Simulation summary

compound & space group & case & method & remark & result \\
\hline
Ag$_3$Ba$_2$Se$_2$Te$_2$ & I4/mmm & - & PBEsol & - & D(E) averaged from about 0.2 eV below to about 0.2 eV above E$_F$ 0.138 states/eV per atom \\
AlAuB$_4$ & P6/mmm & P = 3 GPa & HSE12s & - & D(E) averaged from about 0.2 eV below to about 0.2 eV above E$_F$ 0.098 states/eV per atom \\
C$_5$Ta$_4$Ti & R-3m & - & r2SCAN & - & D(E) averaged from about 0.2 eV below to about 0.2 eV above E$_F$ 0.276 states/eV per atom \\
BSiTi$_3$ & Cmcm & cell parameters taken from Ti$_3$SiC & PBEsol & - & D(E) averaged from about 0.2 eV below to about 0.2 eV above E$_F$ 0.679 states/eV per atom; modulus of rigidity (Hill average) 100.7 GPa; aggregate Young's modulus Y (VRH) 256.0 GPa; ν$_H$ 0.271; longitudinal wave speed c$_L$ in a polycrystal 8.368 km s⁻¹; transverse acoustic velocity v$_T$ in polycrystalline form 4.687 km s⁻¹ \\
Al$_2$Ta & P6$_4$22 & - & mBEEF & - & D(E) averaged from about 0.2 eV below to about 0.2 eV above E$_F$ 0.686 states/eV per atom \\
Ta2RhPt & Cmmm & - & r2SCAN & - & D(E) averaged from about 0.2 eV below to about 0.2 eV above E$_F$ 0.638 states/eV per atom; mean carrier speed at the Fermi energy 6.011 10⁵ m/s; modulus of rigidity (Hill average) 108.1 GPa; aggregate Young's modulus Y (VRH) 285.1 GPa; ν$_H$ 0.319; longitudinal wave speed c$_L$ in a polycrystal 4.859 km s⁻¹ \\
Li$_3$Nb$_2$Pt & Pmm2 & - & OFR2 & - & D(E) averaged from about 0.2 eV below to about 0.2 eV above E$_F$ 0.596 states/eV per atom \\
body-centered cubic germanium & Im-3m & - & PBEsol & - & D(E) averaged from about 0.2 eV below to about 0.2 eV above E$_F$ 0.498 states/eV per atom; mean carrier speed at the Fermi energy 15.65 10⁵ m/s \\
CuSiY & P4/nmm & P = 3 GPa & TPSS & - & D(E) averaged from about 0.2 eV below to about 0.2 eV above E$_F$ 0.374 states/eV per atom \\
S$_4$Te$_2$Ti$_3$ & C2/m & - & HSE06+D3(BJ) & - & D(E) averaged from about 0.2 eV below to about 0.2 eV above E$_F$ 0.184 states/eV per atom \\
Au$_2$Ga$_2$Ni$_3$ & C2/m & cell parameters taken from Pd$_3$Au$_2$Ga$_2$ & BEEF-vdW & - & D(E) averaged from about 0.2 eV below to about 0.2 eV above E$_F$ 0.647 states/eV per atom \\
IrSb & Fm-3m & - & PBEsol & - & D(E) averaged from about 0.2 eV below to about 0.2 eV above E$_F$ 0.541 states/eV per atom; mean carrier speed at the Fermi energy 7.397 10⁵ m/s; modulus of rigidity (Hill average) 42.95 GPa; aggregate Young's modulus Y (VRH) 118.7 GPa; energy relative to the P63/mmc phase 397.6 meV/atom; ν$_H$ 0.382 \\
CoFe$_4$Ni$_3$ & P4mm & (100)-plane biaxial strain: +1% & PBEsol & - & D(E) averaged from about 0.2 eV below to about 0.2 eV above E$_F$ 1.016 states/eV per atom; spin polarization near the Fermi level -45.42 %; maximum local spin moment 2.486 μB; strain energy per atom 2.572 meV/atom; mean in-plane stress (negative in compression) 4.067 GPa \\
Zr2Ge & P4/nmm & - & WC & - & D(E) averaged from about 0.2 eV below to about 0.2 eV above E$_F$ 0.662 states/eV per atom \\
CaNiO2 & P4/mmm & at 12 GPa & PBEsol & - & D(E) averaged from about 0.2 eV below to about 0.2 eV above E$_F$ 0.574 states/eV per atom; mean carrier speed at the Fermi energy 2.460 10⁵ m/s; maximum local spin moment 0.297 μB \\
CaIn$_2$Sb & P4/mmm & P = 3 GPa & AM05 & - & D(E) averaged from about 0.2 eV below to about 0.2 eV above E$_F$ 0.435 states/eV per atom \\
CoNi$_2$Si$_3$V$_3$ & P3m1 & - & TPSS & - & D(E) averaged from about 0.2 eV below to about 0.2 eV above E$_F$ 0.801 states/eV per atom \\
C15 NbCo2 & Fd-3m & +3% uniaxial strain along [001] & PBEsol & - & D(E) averaged from about 0.2 eV below to about 0.2 eV above E$_F$ 1.585 states/eV per atom; strain energy per atom 9.229 meV/atom; stress along the uniaxial loading direction (positive for tension) 7.849 GPa \\
Ir$_3$Y$_2$Zr & P4/mmm & - & MS0 & - & D(E) averaged from about 0.2 eV below to about 0.2 eV above E$_F$ 0.477 states/eV per atom \\
AlGaLa$_4$Ru$_4$ & C2 & - & HSEsol & - & D(E) averaged from about 0.2 eV below to about 0.2 eV above E$_F$ 0.294 states/eV per atom \\
NiRu & Pm-3m & - & PBEsol & - & D(E) averaged from about 0.2 eV below to about 0.2 eV above E$_F$ 1.170 states/eV per atom; mean carrier speed at the Fermi energy 4.087 10⁵ m/s \\
Cd$_2$SbZr & I-4m2 & cell parameters taken from ZrZn$_2$Sb & PBEsol & - & D(E) averaged from about 0.2 eV below to about 0.2 eV above E$_F$ 0.360 states/eV per atom; mean carrier speed at the Fermi energy 5.235 10⁵ m/s; modulus of rigidity (Hill average) 79.86 GPa; aggregate Young's modulus Y (VRH) 209.9 GPa; C11 266.1 GPa; C12 204.7 GPa \\
BNi$_6$Sc$_2$ & Fm-3m & +0.8% axial strain in the [110] direction & PBEsol & - & D(E) averaged from about 0.2 eV below to about 0.2 eV above E$_F$ 0.671 states/eV per atom; strain energy per atom -0.382 meV/atom; stress along the uniaxial loading direction (positive for tension) -0.425 GPa \\
ScNb3C2P2 & P3m1 & +1% uniaxial strain along [1-100], other dimensions held & PBEsol & - & D(E) averaged from about 0.2 eV below to about 0.2 eV above E$_F$ 0.230 states/eV per atom; strain energy per atom 1.476 meV/atom; stress along the uniaxial loading direction (positive for tension) 3.452 GPa \\
AuLaPdSn$_2$ & P4/nmm & - & vdW-DF-C09 & - & D(E) averaged from about 0.2 eV below to about 0.2 eV above E$_F$ 0.405 states/eV per atom \\
Co$_2$Pt$_3$ & Cmmm & - & HSE06 & - & D(E) averaged from about 0.2 eV below to about 0.2 eV above E$_F$ 0.316 states/eV per atom; spin polarization near the Fermi level -14.70 %; maximum local spin moment 2.505 μB \\
CuIn5 & P4/mmm & - & PBEsol & doubtful & D(E) averaged from about 0.2 eV below to about 0.2 eV above E$_F$ 0.444 states/eV per atom \\
Nb5V2 & R-3m & - & OFR2 & - & D(E) averaged from about 0.2 eV below to about 0.2 eV above E$_F$ 1.517 states/eV per atom \\
CuGa$_4$Ni$_5$ & P4/mmm & (001)-plane biaxial strain: -0.8% & SOGGA & - & D(E) averaged from about 0.2 eV below to about 0.2 eV above E$_F$ 0.472 states/eV per atom; mean in-plane stress (negative in compression) -0.629 GPa \\
AuSb$_2$Te$_4$ & P3m1 & - & r2SCAN+rVV10 & - & D(E) averaged from about 0.2 eV below to about 0.2 eV above E$_F$ 0.464 states/eV per atom \\
Cu$_3$V & P6$_3$/mmc & - & PBEsol & not the ground state & D(E) averaged from about 0.2 eV below to about 0.2 eV above E$_F$ 0.879 states/eV per atom; spin polarization near the Fermi level 0.48 %; modulus of rigidity (Hill average) 61.18 GPa; aggregate Young's modulus Y (VRH) 163.2 GPa; maximum local spin moment 1.208 μB; energy relative to the Fm-3m phase 52.73 meV/atom \\
B19 TiPd & Pmma & -0.5% uniaxial strain along [001] & r2SCAN & - & D(E) averaged from about 0.2 eV below to about 0.2 eV above E$_F$ 1.066 states/eV per atom; mean carrier speed at the Fermi energy 3.200 10⁵ m/s; strain energy per atom 0.262 meV/atom; stress along the uniaxial loading direction (positive for tension) -0.869 GPa \\